DFT results

silicon-doped tetragonal ZrO2 (P42/nmc) with 3.12% of cation sites taken by Si and 3.12% of O sites empty without charge compensation, stress-free, Zr31SiO62 SQS supercell, one configuration by r²SCAN (remark: not checked against measurements) → orientationally averaged ε∞ 5.43
monoclinic Hf0.5Zr0.5O2 (P21/c) alloyed with Al and W at 12.5% and 6.25% of the metal sites, respectively, stress-free, Hf13Zr13Al4W2O64 SQS supercell, one configuration by r²SCAN (remark: not checked against measurements) → orientationally averaged ε∞ 4.65
tetragonal (P42/nmc) Hf0.5Zr0.5O2 with Al on 6.25% of the cation sites and compensating vacancies on 1.56% of the O sites, clamped to the polar phase's (111) plane at 0% biaxial strain, in its own lowest orientation, one quasi-random Hf15Zr15Al2O63 cell by r²SCAN (remark: not checked against measurements; the tetragonal cell is distorted, and is tetragonal only on average) → orientationally averaged ε∞ 4.74
t-HfO2:Mg (P42/nmc) with 3.12% Mg on the cation sublattice and 1.56% charge-compensating V_O on the O sublattice, film constrained in plane to the (001) net of the polar phase, biaxially strained by 0%, own lowest-energy orientation, alloy modeled by one Hf31MgO63 SQS by PBEsol (remark: not checked against measurements; the tetragonal cell is distorted, and is tetragonal only on average) → orientationally averaged ε∞ 5.04
m-phase Hf0.5Zr0.5O2 (P21/c) with a germanium content of 6.25% of all cations, stress-free, Hf15Zr15Ge2O64 SQS supercell, one configuration by r²SCAN (remark: not checked against measurements) → orientationally averaged ε∞ 4.67
t-ZrO2:Pb (P42/nmc) with 6.25% Pb on the cation sublattice and 3.12% charge-compensating V_O on the O sublattice, stress-free, Zr30Pb2O62 SQS supercell, one configuration by r²SCAN (remark: not checked against measurements; the tetragonal cell is distorted, and is tetragonal only on average) → orientationally averaged ε∞ 5.16
ZrO2:Sb (12.5 cat%) in the monoclinic P21/c phase with compensating V_O on 3.12% of sites, stress-free, Zr28Sb4O62 SQS supercell, one configuration by HSE06 (remark: not checked against measurements) → orientationally averaged ε∞ 4.69
tetragonal (P42/nmc) HfO2 with Y on 6.25% of the cation sites and compensating vacancies on 1.56% of the O sites, clamped to the polar phase's (001) plane at -2% biaxial strain, in its own lowest orientation, one quasi-random Hf30Y2O63 cell by r²SCAN (remark: not checked against measurements) → orientationally averaged ε∞ 4.70
t-HfO2:Ca (P42/nmc) with 3.12% Ca on the cation sublattice and 1.56% charge-compensating V_O on the O sublattice, film constrained in plane to the (111) net of the polar phase, biaxially strained by 0%, own lowest-energy orientation, alloy modeled by one Hf31CaO63 SQS by r2SCAN+rVV10 (remark: not checked against measurements; the tetragonal cell is distorted, and is tetragonal only on average) → orientationally averaged ε∞ 4.69
t-ZrO2:Sr (P42/nmc) with 3.12% Sr on the cation sublattice and 1.56% charge-compensating V_O on the O sublattice, stress-free, Zr31SrO63 SQS supercell, one configuration by LDA (remark: not checked against measurements) → orientationally averaged ε∞ 5.52
ZrO2 (Pca2₁), relaxed lattice, no epitaxial constraint by PBEsol (remark: not checked against measurements) → orientationally averaged ε∞ 5.52
polar orthorhombic (Pca21) HfO2 with 12.5% Ce on the cation sites, the dopants clustered on neighbouring sites, unstrained Hf28Ce4O64 supercell by LDA (remark: not checked against measurements) → orientationally averaged ε∞ 5.51
m-phase Hf0.5Zr0.5O2 (P21/c) with a germanium content of 3.12% of all cations, stress-free, Zr16Hf15GeO64 SQS supercell, one configuration by PBEsol (remark: not checked against measurements) → orientationally averaged ε∞ 5.13
Hf0.5Zr0.5O2 (polar orthorhombic, Pca2_1) co-doped with Gd on 12.5% and Ti on 6.25% of cation sites, with charge-compensating vacancies on 3.12% of the O sublattice, stress-free, Hf13Zr13Gd4Ti2O62 SQS supercell, one configuration by r2SCAN+rVV10 (remark: not checked against measurements; the polar phase is strongly distorted) → orientationally averaged ε∞ 4.87
polar o-HfO2 with 3.12% of the cations replaced by Sn, stress-free, Hf31SnO64 SQS supercell, one configuration by HSE06 (remark: not checked against measurements) → orientationally averaged ε∞ 4.42
ZrO2:Zn (3.12 cat%) in the monoclinic P21/c phase with compensating V_O on 1.56% of sites, stress-free, Zr31ZnO63 SQS supercell, one configuration by r²SCAN (remark: not checked against measurements) → orientationally averaged ε∞ 4.81